Computed values

(2×2)-O_hcp/Ru(0001) at θ_O = 0.25, surface Ru atom (bonded to H and 9 Ru, and to Si of the adsorbate; 1.1 Å below the adsorbate-free surface's top heavy atom) beside reacted SiH2(NEt2)2 (split into C8H20N2Si (on O and Ru) and 2 × H (on Ru)), coverage 0.57 per nm² by PBEsol ΔSCF on r²SCAN+rVV10 geometries (remark: its lab check passed, but had no case like this; other products may be lower) → core-level Ru 3d5/2 binding energy (from the Fermi level, calibrated to one measured line) 279.88 eV, core-level Ru 3d5/2 binding-energy shift (relative to the substrate's own line) -0.12 eV